rubidium silver zinc telluride (RbAgZn3Te4) in Cm, element: Rb by PET-MAD, harmonic (on a structure that the potential relaxed and DFT didn't) => lowest zone-center optical phonon frequency (MLIP, imaginary shown as negative) -17 1/cm, ω_max(Γ) (MLIP, no LO-TO splitting) 226 1/cm, lowest phonon frequency at cell-doubling wavevectors from a machine-learning potential (negative if imaginary) -18 1/cm, largest imaginary phonon frequency from a machine-learning potential (given as negative, 0 if none) -18 1/cm, highest phonon wavenumber calculated with a machine-learning force field 232 1/cm